DFT results

1. Si substituting for Al at the coincidence interface of Al3Sc(111) with Si-terminated 3C-SiC(111), minimum-energy site, areal solute density 1/1.16 nm⁻², commensurate 4:13 surface cells, θ = 13.9°, ε(SiC) = 4.1%, 4.1%: r2SCAN (remark: an idealized interface, with no sites tried inside the SiC) Voronoi volume of the Si solute 17.7 Å³